Calculations on InAlP2 (P-4m2) with C on 1.56% of the P sites (3.4×10²⁰ cm⁻³) (ordered alloy, periodic array of neutral dopants, at the undoped r2SCAN lattice, site symmetry mm2) with r2SCAN (remark: not checked against measurements) yield a mean nearest-neighbor distance of C of 2.122 Å, a shortest nearest-neighbor distance of C of 2.006 Å, a longest nearest-neighbor distance of C of 2.237 Å, a displacement of C from the lattice site of 0.05 Å and a mean nearest-neighbor distance of the replaced atom in the undoped host of 2.463 Å.

Calculations on C-substituted GaP (F-43m, Ga-site dopant fraction 6.25%, dopant concentration 1.5×10²¹ cm⁻³) (neutral impurities periodically arranged on sites of -43m symmetry, cell dimensions from r2SCAN for the undoped crystal) with r2SCAN (remark: not checked against measurements) yield a mean nearest-neighbor distance of C of 2.035 Å, a displacement of C from the lattice site of 0.00 Å and a mean nearest-neighbor distance of the replaced atom in the undoped host of 2.361 Å.